Pb2Cd2S3Se in R-3m, under +3.6% shear between [1-100] and [0001] | PET-MAD-S 1.6 (machine-learned potential) | E(ε) − E(0) 3.307 meV atom⁻¹ | shear stress component 1.215 GPa